Calculations on Pm$_{Li}$ in beta-trilithium phosphate (No. 31) (2a (0, 0.16, 0), allowed μ$_{i}$ giving the lowest defect ΔH$_{f}$) with r²SCAN with HSE06 band edges (remark: further charges may be stable) yield a formation energy with the Fermi level at midgap of 2.62 eV.

With r²SCAN+rVV10, we obtain for the (100) gallium(II) bromide surface (No. 52) (top layer Ga, then half a layer of Br and 2 Br) a mean of the two principal surface stresses (tension positive) of 0.0 N/m.